compound & symmetry & theory & partial DOS of La 5d states at E$_{F}$ per eV and La atom & partial DOS of La 4f states at E$_{F}$ per eV and La atom & partial DOS of Rh 4d states at E$_{F}$ per eV and Rh atom & partial DOS of Au 5d states at E$_{F}$ per eV and Au atom \\
\hline
La4RhAu & P4/mcc & DFT (r2SCAN) & 0.95 & 0.091 & 0.33 & 0.057 \\